Compound  Space group  System  Method  Remark  E_vac − EF [eV]  observed
B20 MnSi  P213  (001) surface, 8.9 Å film  GGA-PBEsol  -  4.41  -
CrWB₂  #38  (010) slab, 7.6 Å film  DFT-LDA  doubtful  5.00  -
MnAu₂  #139  (110) slab, 9.4 Å film  GGA-PBEsol  -  4.84  -
LiAl  -  (110) film, about 11 Å thick, with Ag for the outermost Li  r²SCAN  -  4.53  -
HfSnS2Se2  Pm  sheet, 2 layers  DFT-LDA  doubtful  6.06  -
PdNb2S3Se3  Cm  sheet, 2 layers  rev-vdW-DF2  doubtful  5.61  -
iron palladium (FePd)  #166  (112̄0) slab, 9.3 Å film  DFT-LDA  -  4.45  -
CoFe  -  (110) surface slab, about 10 Å thick  GGA-PBEsol  -  5.00  -
molybdenum mononitride (MoN)  #139  (110) slab, 4.0 Å film  GGA-PBE  -  3.66  MoN (phase not stated): work function = 5.33 eV (capacitor top electrode material)
CuSnO2  P4mm  sheet, 3 layers  PBE+D3  doubtful  4.80  -
Fe₅PtNi₄  #47  (110) slab, 8.4 Å film  AM05  -  4.79  -
NbWCN  #156  (112̄0) slab, 5.8 Å film  DFT-LDA  -  4.18  -
TiCu  #187  (112̄0) slab, 8.1 Å film  GGA-PBEsol  -  3.27  -
MoAl₅  #182  (101̄0) slab, 12.7 Å film  r²SCAN  -  4.10  -
ordered Hf₀.₅Zr₀.₅  #187  (112̄0) slab, 7.9 Å film  GGA-PBEsol  -  3.18  -
hexagonal tungsten mononitride  #187  (112̄0) slab, 5.7 Å film  GGA-PBEsol  -  4.50  WN (phase not stated): work function = 5 eV